{"compound": "Au3Sb", "space_group": "Pmmn", "method": "LDA", "density of states N(E) averaged over approximately E_F ± 0.4 eV [states/eV per atom]": 0.332}
{"compound": "Sr4Pt2Cu6PbAs7", "space_group": "Cm, No. 8", "system": "dopants on mutually distant sites", "method": "HSE06", "density of states N(E) averaged over approximately E_F ± 0.4 eV [states/eV per atom]": 0.295}
{"compound": "Nb2VCN2", "space_group": "P3m1, No. 156", "method": "r2SCAN", "density of states N(E) averaged over approximately E_F ± 0.4 eV [states/eV per atom]": 0.415}
{"compound": "TiMo3S2Se6", "space_group": "P3m1", "system": "Cr substituting for Mo (site 2 of 3), 1 in 12", "method": "BEEF-vdW", "density of states N(E) averaged over approximately E_F ± 0.4 eV [states/eV per atom]": 0.181}
{"compound": "RuCo3CuAl3", "space_group": "P4mm", "system": "Ga substituting for Al (next to 8 Al, 4 Co, 1 Cu and 1 Ru), 1 in 12", "method": "SCAN+rVV10", "density of states N(E) averaged over approximately E_F ± 0.4 eV [states/eV per atom]": 0.554, "DOS spin polarization near E_F [%]": -36.82, "net spin magnetization integrated over the cell [μB]": 17.22, "largest atomic spin magnetic moment [μB]": 1.917}
{"compound": "Fe6Co3PtNi2", "space_group": "P4/mmm, No. 123", "system": "Pd(Ni) defect, 12.5% Pd substitution", "method": "PBEsol", "density of states N(E) averaged over approximately E_F ± 0.4 eV [states/eV per atom]": 0.969, "DOS spin polarization near E_F [%]": -54.03, "net spin magnetization integrated over the cell [μB]": 90.34, "largest atomic spin magnetic moment [μB]": 2.772}
{"compound": "LaCo2BP", "space_group": "I4mm, No. 107", "system": "neutral P(B) defect, supercell size: 25 atoms", "method": "HSE06", "density of states N(E) averaged over approximately E_F ± 0.4 eV [states/eV per atom]": 0.329}
{"compound": "W2Mo2GeSi7", "space_group": "P4mm, No. 99", "method": "optPBE-vdW", "density of states N(E) averaged over approximately E_F ± 0.4 eV [states/eV per atom]": 0.143}